When Zn5S4Te [I-4] is calculated with DFT (r2SCAN), the volume is 21.1 Å³/atom.

We ran HISS on the (100) surface of K2TlPO4 [Imm2] (14.2 Å film) and found that its ionization potential is 6.57 eV.

When the (100) face of KAgF3 [No. 62] (film 12.3 angstroms in thickness) is calculated with DFT-LDA (remark: doubtful: it includes the strain energy of another functional's geometry), the surface energy is 0.40 J/m2.

We ran DFT (PBEsol) on the (110) surface of TiW3 [Fm-3m] (8.9 Å film) and found that its density of states within about 0.2 eV of the Fermi level is 0.903 states/eV per atom.

When Ga8Sb7P [P3m1] is calculated with hybrid DFT (HSE06), the calculated band gap is 0.45 eV.

We ran DFT (r2SCAN) on the (001) face of TaNb2Mo3 [No. 51] (film 9.6 angstroms in thickness) and found that its calculated band gap is 0.00 eV.

When a neutral Si vacancy (9-fold site) in Y3GaSi3 [No. 44] (35-atom supercell, elemental reference states) is calculated with hybrid DFT (HSE06) (remark: doubtful: it includes the strain energy of another functional's geometry), the formation energy is 2.07 eV.

When Ca2Pd2Cu [No. 43] is calculated with DFT (PBEsol), the elastic Debye temperature is 257.2 K.

When ordered Mg0.75Hg0.25Te0.25Se0.75 [No. 160] is calculated with DFT (r2SCAN), the volume is 28.7 Å³/atom.

When NaLi2LaP2 [No. 164] is calculated with DFT (r2SCAN), the volume is 19.2 Å³/atom.

When Ge substituting for In (11-fold site) in Au7In6Sn2 [No. 146] (1 of 12 replaced) is calculated with vdW-DF3-opt2, the density of states within about 0.4 eV of the Fermi level is 0.391 states/eV per atom.

We ran SG4 on AgGa3Al [No. 186] (remark: doubtful) and found that its density of states within about 0.2 eV of the Fermi level is 0.338 states/eV per atom.

When neutral Cs on the Rb site in CsRbK2OI2 [No. 107] (35-atom supercell, elemental reference states) is calculated with hybrid DFT (HSE06) (remark: doubtful: it includes the strain energy of another functional's geometry), the formation energy is -0.09 eV.

We ran DFT (PBEsol) on Ca2Au2Al [C2/c] and found that its density of states within about 0.2 eV of the Fermi level is 0.582 states/eV per atom.

When Ge substituting for In (site 1 of 2) in Pd12In3Sn [No. 123] (1 of 6 replaced) is calculated with PET-MAD-S 1.6 (machine-learned potential), the substitution energy is 0.48 eV.

When Nb2W2Se7Te [P1] is calculated with optB88-vdW, the density of states within about 0.4 eV of the Fermi level is 0.509 states/eV per atom.